First-principles data

Fe5SiB2 (space group I4/mcm), (103) surface / r2SCAN / specific surface energy 2.48 J/m2
InZr₂Sc (space group I4/mmm) / r2SCAN / volume 22.5 Å^3/atom
tetragonal InPS₄(100) covered by tetragonal Ba₂HfS₄(101) / r²SCAN+rVV10 / interfacial work of separation 0.561 J/m2 / minimum atom–atom distance between film and substrate 2.45 Å / interface dipole potential step ΔV -1.23 eV
hexagonal NiSb(0001) covered by body-centered tetragonal In(101) / r²SCAN+rVV10 / minimum atom–atom distance between film and substrate 2.48 Å